DFT results

LiC (Immm)
functional: DFT-PBE
longest C bond length in the first coordination shell: 1.258 angstrom

Si6C5Ge (Cm), under biaxial strain of -0.5% in the (001) plane
functional: DFT-PBE
longest C bond length in the first coordination shell: 2.002 angstrom
out-of-plane strain ε⊥ for the (001) orientation: 0.160 %

Zr2TaMoC4 (C2/m), under biaxial strain of +1.5% in the (100) plane
functional: DFT (r2SCAN)
longest C bond length in the first coordination shell: 2.340 angstrom
out-of-plane strain ε⊥ for the (100) orientation: -0.924 %

Ti4AlSiC2 (Pm), at 15 GPa
functional: DFT-PBEsol
longest C bond length in the first coordination shell: 2.056 angstrom
relative volume variation: -7.821 %

Si5C7 (Amm2), at 1.5 GPa
functional: rev-vdW-DF2
longest C bond length in the first coordination shell: 1.759 angstrom
relative volume variation: -4.912 %

Ta3WC2N2 (Cm), under biaxial strain of -2.4% in the (100) plane
functional: DFT-PBE
longest C bond length in the first coordination shell: 2.241 angstrom
out-of-plane strain ε⊥ for the (100) orientation: 0.844 %

Si8C3Ge5 (Cm), under biaxial strain of +2.4% in the (001) plane
functional: DFT-PBEsol
longest C bond length in the first coordination shell: 2.155 angstrom
out-of-plane strain ε⊥ for the (001) orientation: -3.888 %

W5Mo2C7 (Cm), under uniaxial strain of +1.2% in the [001] direction
functional: DFT (r2SCAN)
longest C bond length in the first coordination shell: 2.230 angstrom
average transverse strain: -0.252 %

BC2P (P2221), under uniaxial strain of -2.4% in the [100] direction
functional: DFT-PBE
longest C bond length in the first coordination shell: 1.834 angstrom
average transverse strain: 0.452 %

Ge5C7 (Cm), under biaxial strain of -2.25% in the (010) plane
functional: DFT (r2SCAN)
longest C bond length in the first coordination shell: 2.209 angstrom
out-of-plane strain ε⊥ for the (010) orientation: 0.903 %

Nb2CN (Imm2), -1.5% biaxial strain in the (010) plane
functional: DFT-PBE
longest C bond length in the first coordination shell: 2.252 angstrom
out-of-plane strain ε⊥ for the (010) orientation: 0.461 %

FeC2N2S2 (P-1), +1.6% biaxial strain in the (001) plane
functional: rVV10
longest C bond length in the first coordination shell: 1.177 angstrom
out-of-plane strain ε⊥ for the (001) orientation: -0.920 %